Computed values

* AlN, vacancy-silicon pair (V_Al–Si_Al), charge +1, spin 3/2, about C1 symmetry, nucleus: Al with 4 N at 1.87 to 1.89 Å, 4.64 Å from the atom with the most spin: r2SCAN on HSE06 geometries (remark: the ground state is unsure) quadrupole coupling constant C_Q(²⁷Al) 3.45 MHz, Voronoi spin population of the atom -0.002 electrons
* alpha-Al₂O₃, vacancy-hafnium pair (V_Al–Hf_Al), charge 0, spin 1, about C1 symmetry, nucleus: Al with 6 O at 1.84 to 1.99 Å, 3.38 Å from the atom with the most spin: hybrid DFT (HSE06) quadrupole coupling constant C_Q(²⁷Al) -2.03 MHz, η_Q 0.41, Voronoi spin population of the atom -0.004 electrons, s-projected spin magnetization within the atom's PAW sphere -0.002 electrons, p-projected spin magnetization within the atom's PAW sphere -0.004 electrons